low-density amorphous InGaZnO$_4$ (5.53 g/cm³), H atom (of a hydroxyl; nearest O at 0.983 and 1.97 Å; its O has Ga at 1.92 Å (which has 4 O), Ga at 1.92 Å (4 O)) at interstitial H (charge -1; as a hydroxyl; nearest metals Ga at 2.3 Å, Ga at 2.4 Å, Ga at 3.0 Å, Ga at 3.0 Å and Ga at 3.1 Å) by LAK on r²SCAN geometries (remark: such values missed their lab check, which had only other elements; a learned potential made the glass; metals trap two of the electrons, and in HSE06 such forms are almost never as stable as charge +1; includes a lasting rearrangement of the glass) → ²H quadrupolar coupling constant (C_Q) 0.240 MHz, EFG asymmetry parameter η 0.11